First-principles data

With r²SCAN+rVV10, we obtain for cubic Lu3Cu3Sb4 in I-43d (temperature: 300) a lattice thermal conductivity along c at 300 K by the Boltzmann equation in r2SCAN of 2.04 W/(m K).